DFT results

Crystal, Case, Theory, Remark, "Core-level Cu 2p3/2 binding energy (from the Fermi level, calibrated to one measured line) [eV]", Core-level Cu 2p3/2 binding-energy shift (relative to the substrate's own line) [eV]
clean (111) surface of copper, "surface Cu atom (bonded to 9 Cu, and to I of the adsorbate; level with the adsorbate-free surface's top heavy atom; one of 3 alike) beside adsorbed atomic I, adsorption density 1.14 nm⁻²", RPBE ΔSCF on r²SCAN+rVV10 geometries, "its lab check passed, but had no case like this", 932.70, -0.11